Simulation summary

Formula, Space group, Functional, Result
FeLa3, P-1, r2SCAN meta-GGA, EFG Vzz (Fe) -10.5 ×10²¹ V/m²; Fe quadrupolar asymmetry parameter ηQ 0.40
HfO5Y2, C2/c, r2SCAN meta-GGA, EFG Vzz (Y) -6.80 ×10²¹ V/m²; Y quadrupolar asymmetry parameter ηQ 0.71; EFG Vzz (Hf) 19.5 ×10²¹ V/m²; Hf quadrupolar asymmetry parameter ηQ 0.58; magnitude of the Hf quadrupole coupling constant 1586 MHz; frequency of the uppermost Hf NQR line 328 MHz
Ba2NiPt, R3m, r²SCAN+rVV10, EFG Vzz (Ni) -1.06 ×10²¹ V/m²; Ni quadrupolar asymmetry parameter ηQ 0.00; magnitude of the Ni quadrupole coupling constant 4.13 MHz; frequency of the uppermost Ni NQR line 2.07 MHz
As2CsCu3Na2, R-3m, r2SCAN meta-GGA, EFG Vzz (Cs) -4.91 ×10²¹ V/m²; Cs quadrupolar asymmetry parameter ηQ 0.00; magnitude of the Cs quadrupole coupling constant 0.407 MHz; frequency of the uppermost Cs NQR line 0.087 MHz; EFG Vzz (Na) 1.71 ×10²¹ V/m²; Na quadrupolar asymmetry parameter ηQ 0.00
Al6CuNi5, Cmmm, r2SCAN meta-GGA, EFG Vzz (Cu) -0.10 ×10²¹ V/m²; Cu quadrupolar asymmetry parameter ηQ 0.66; magnitude of the Cu quadrupole coupling constant 0.513 MHz; frequency of the uppermost Cu NQR line 0.274 MHz
Ag2Ba2Br, R-3m, r²SCAN+rVV10, EFG Vzz (Br) -3.36 ×10²¹ V/m²; Br quadrupolar asymmetry parameter ηQ 0.00; magnitude of the Br quadrupole coupling constant 25.1 MHz; frequency of the uppermost Br NQR line 12.5 MHz
Y6SiSe2S3, C2/m, r2SCAN meta-GGA, EFG Vzz (Si) 0.16 ×10²¹ V/m²; Si quadrupolar asymmetry parameter ηQ 0.69; EFG Vzz (Se) 1.81 ×10²¹ V/m²; Se quadrupolar asymmetry parameter ηQ 0.10
Ag7GaIn4, C2/m, r2SCAN meta-GGA, EFG Vzz (Ga) 10.3 ×10²¹ V/m²; Ga quadrupolar asymmetry parameter ηQ 0.07; magnitude of the Ga quadrupole coupling constant 42.8 MHz; frequency of the uppermost Ga NQR line 21.4 MHz
CoHf6N4, Cmcm, r2SCAN meta-GGA, EFG Vzz (Co) 8.12 ×10²¹ V/m²; Co quadrupolar asymmetry parameter ηQ 0.20; magnitude of the Co quadrupole coupling constant 82.5 MHz; frequency of the uppermost Co NQR line 17.6 MHz
LiPmTe2, R-3m, r²SCAN+rVV10, EFG Vzz (Li) 0.009 ×10²¹ V/m²; Li quadrupolar asymmetry parameter ηQ 0.00; magnitude of the Li quadrupole coupling constant 0.0091 MHz; frequency of the uppermost Li NQR line 0.0045 MHz; EFG Vzz (Te) -0.29 ×10²¹ V/m²; Te quadrupolar asymmetry parameter ηQ 0.00
Pd3YZn2, P6/mmm, r2SCAN meta-GGA, EFG Vzz (Zn) -5.99 ×10²¹ V/m²; Zn quadrupolar asymmetry parameter ηQ 0.00; magnitude of the Zn quadrupole coupling constant 17.7 MHz; frequency of the uppermost Zn NQR line 5.30 MHz
Cu5HfPd6, Cmmm, r2SCAN meta-GGA, EFG Vzz (Hf) 3.02 ×10²¹ V/m²; Hf quadrupolar asymmetry parameter ηQ 0.99; magnitude of the Hf quadrupole coupling constant 246 MHz; frequency of the uppermost Hf NQR line 47.3 MHz
MgSc3Se8Y3, R-3m, r2SCAN meta-GGA, EFG Vzz (Y) 0.61 ×10²¹ V/m²; Y quadrupolar asymmetry parameter ηQ 0.78; EFG Vzz (Mg) 0.07 ×10²¹ V/m²; Mg quadrupolar asymmetry parameter ηQ 0.00; magnitude of the Mg quadrupole coupling constant 0.313 MHz; frequency of the uppermost Mg NQR line 0.094 MHz
C18H10F4I2OS, P-1, r²SCAN+rVV10, EFG Vzz (O) 16.5 ×10²¹ V/m²; O quadrupolar asymmetry parameter ηQ 0.30; magnitude of the O quadrupole coupling constant 10.2 MHz; frequency of the uppermost O NQR line 3.02 MHz; EFG Vzz (S) -19.3 ×10²¹ V/m²; S quadrupolar asymmetry parameter ηQ 0.28
Au5BaMgSi2, P4/mmm, r2SCAN meta-GGA, EFG Vzz (Ba) 2.95 ×10²¹ V/m²; Ba quadrupolar asymmetry parameter ηQ 0.00; magnitude of the Ba quadrupole coupling constant 16.8 MHz; frequency of the uppermost Ba NQR line 8.41 MHz; EFG Vzz (Mg) 0.10 ×10²¹ V/m²; Mg quadrupolar asymmetry parameter ηQ 0.00
B2BaBe2CaF2O6, P-3c1, r2SCAN meta-GGA, EFG Vzz (Ba) 8.55 ×10²¹ V/m²; Ba quadrupolar asymmetry parameter ηQ 0.00; magnitude of the Ba quadrupole coupling constant 48.8 MHz; frequency of the uppermost Ba NQR line 24.4 MHz; EFG Vzz (Ca) -3.46 ×10²¹ V/m²; Ca quadrupolar asymmetry parameter ηQ 0.00